Calculations on a Ti atom (bonded to 1 H at 1.97 Å and 5 N at 2.02 to 2.17 Å; bonded to the added H; 4.1 Å into the electrode from the electrode's other outer plane) at interstitial H (2.7 Å into the electrode from the electrode's outer plane) in a stack of (010)-oriented monoclinic HfO₂ between two (001)-oriented TiN electrodes with O added at an areal density of 3.7 nm⁻² with PBEsol ΔSCF on r²SCAN geometries (remark: atoms' shifts narrowly missed their lab check; one small model of the interface) yield a Ti 2p3/2 BE (vs. E_F, calibrated to one measured line) of 455.26 eV, a Ti 2p core-electron binding energy (CEBE) minus its mean inside the electrode without the defect of -0.17 eV, a ΔE_init(Ti 2p) relative to the mean binding energy inside the electrode of the defect-free cell of -0.18 eV and a ΔE_B(Ti 2p), final-state component, with zero at the mean line inside the electrode of the defect-free stack of 0.01 eV.
With r²SCAN molecular dynamics, we obtain for the recoil ejection of WCl2 from the surface of initially clean W(110) with 7.1 Cl atoms added per nm² (WCl₂ incl. shared ligands, outward surface-normal recoil of 11.87 eV (one trajectory), 10 W-W and 4 Cl-W surface bonds, W 1.93 Å below the top atom, 0.85 nm² cell, 0 K) a magnetic moment enclosed by the atom-centred spheres of the WCl₂ at a simulation time of 17.2 fs of 0.00 μB, a magnetic moment enclosed by the atom-centred spheres of the WCl₂ at a simulation time of 36.1 fs of 0.00 μB, a magnetic moment enclosed by the atom-centred spheres of the WCl₂ at a simulation time of 60.17 fs of 1.71 μB, a magnetic moment enclosed by the atom-centred spheres of the WCl₂ at a simulation time of 84.88 fs of 1.96 μB, a magnetic moment enclosed by the atom-centred spheres of the WCl₂ at a simulation time of 114.19 fs of 2.59 μB and a magnetic moment enclosed by the atom-centred spheres of the WCl₂ at a simulation time of 154.38 fs of 2.76 μB.
Calculations on I/Au(100) with 3.0 I atoms nm⁻² adsorbed on the originally clean surface (A = 1.34 nm² per surface cell) with r²SCAN+rVV10 yield a Q_Bader (mean) of added I bound to 2 Au of -0.11 e and a mean I-Au bond distance for added I coordinated to 2 Au of 2.729 Å.
With r2SCAN, we obtain for heavily doped Ge (Fd-3m) with Be substituting for 1.56% of the host atoms (6.8×10²⁰ cm⁻³) (regular array of uncharged dopant atoms, r2SCAN-optimized cell of the undoped host, site point group -43m) (remark: not checked against measurements) an average Be nearest-neighbor distance of 2.265 Å, a Be off-centering distance of 0.00 Å and a mean undoped-host bond length at the substitution site of 2.458 Å.